Computed values

[GW (G₀W₀@r2SCAN)] Ga2 Hg1 Se2 (C2/m): theoretical VBM–CBM gap = 1.91 eV
[TM] Sc2Te, (100) film, about 8 Å thick: theoretical VBM–CBM gap = 0.00 eV
[GAM] Ni1 P1 Zr4(101) slab (P4/mcc), 8.1 Å film: theoretical VBM–CBM gap = 0.00 eV
[hybrid DFT (HSE06)] Ca3 Rh1 Sr1(001) slab (P-1), 21.1 Å film: theoretical VBM–CBM gap = 0.00 eV